Simulation summary

PBEsol predicts that a B dopant on a C site in hexagonal CaC6 [P63/mmc, no. 194] (doped with 2.08% boron) has a N(E) within ~0.4 eV of EF of 0.197 states/eV per atom.
PBEsol gives cubic Li2RhAl [F-43m, no. 216] a N(E) within ~0.4 eV of EF of 0.310 states/eV per atom.
HSE06 gives tetragonal Ba3Ta2O7 [I4/mmm, no. 139] a N(E) within ~0.4 eV of EF of 0.216 states/eV per atom.
r2SCAN+SOC predicts that tetragonal V2Ir3Al [P4/mmm, no. 123] has a N(E) within ~0.4 eV of EF of 0.752 states/eV per atom.
HISS predicts that a Mo dopant on a Fe site (site 3 of 4) in tetragonal Fe4Co7Pt3 [P4mm, no. 99] (doped with 25% molybdenum) (remark: doubtful: it relaxed to a cell whose proportions differ from the given one's by over 8%) has a N(E) within ~0.4 eV of EF of 0.298 states/eV per atom, a spin polarization P close to the Fermi level of -16.70 %, a total spin magnetic moment of the cell of 25.65 μB and a maximum spin magnetic moment on a single atom of 3.457 μB.
r2SCAN predicts that ScMn2Al4 [I4/mmm] has a N(E) within ~0.4 eV of EF of 0.492 states/eV per atom, a spin polarization P close to the Fermi level of -24.45 % and a maximum spin magnetic moment on a single atom of 3.030 μB.
r2SCAN gives Si substituting for Al in YGaAl2 [P4/mmm] (1 in 16) a N(E) within ~0.4 eV of EF of 0.327 states/eV per atom.
HSE06 predicts that a neutral Ta antisite on the Nb site (site 2 of 2) in monoclinic Ta4Nb2TiC7 [Cm, no. 8] (42-site supercell) (remark: doubtful) has a N(E) within ~0.4 eV of EF of 0.281 states/eV per atom.
vdW-DF-C09 predicts that a neutral vanadium antisite on the Nb site (next to 4 Mo and 4 Nb) in cubic Nb2VMo [F-43m, no. 216] (32-site supercell) has a N(E) within ~0.4 eV of EF of 1.234 states/eV per atom.
PBEsol predicts that a neutral Cu interstitial in tetragonal Zr2Cu2Si2AsP [P4mm, no. 99] (32-site supercell) has a N(E) within ~0.4 eV of EF of 0.247 states/eV per atom.
r2SCAN gives a neutral Mn antisite on the Hf site in monoclinic ScHf2Mn9 [C2/m, no. 12] (36-site supercell) a N(E) within ~0.4 eV of EF of 0.832 states/eV per atom, a spin polarization P close to the Fermi level of -42.52 %, a total spin magnetic moment of the cell of 87.21 μB and a maximum spin magnetic moment on a single atom of 3.912 μB.
PBEsol gives a neutral Pd interstitial in rhombohedral Ba6Pt2PdAu [R3, no. 146] (30-site supercell) a N(E) within ~0.4 eV of EF of 0.553 states/eV per atom.
optB88-vdW gives orthorhombic Cu2CdSnSe2Te2 [Fmm2, no. 42] a N(E) within ~0.4 eV of EF of 0.161 states/eV per atom.
WC predicts that Ta2MoN3 [Pmc21] has a N(E) within ~0.4 eV of EF of 0.416 states/eV per atom.
LDA (VWN) predicts that a Ta dopant on a Ru site in CsCl-type RuAl (substitution level 1/16) has a N(E) within ~0.4 eV of EF of 0.609 states/eV per atom.
r2SCAN predicts that Ti4MoIr3 [Fmmm] has a N(E) within ~0.4 eV of EF of 0.566 states/eV per atom.